Computed values

[r²SCAN] amorphous InGaZnO₄ generated with a cooling rate of 3 K/ps, Ga atom (bonded to 4 O; 3.54 Å from the defect) at an O vacancy (charge 0; the missing O was bonded to 3 In and 1 Zn; nearest metals Zn at 1.7 Å, In at 1.8 Å, In at 2.6 Å, In at 3.1 Å and In at 3.3 Å) (remark: such values missed their lab check; a learned potential made the glass; the sign means little, as η is near 1): ⁷¹Ga quadrupolar coupling constant C_Q = -10.9 MHz, asymmetry η_Q of the quadrupole coupling tensor = 0.92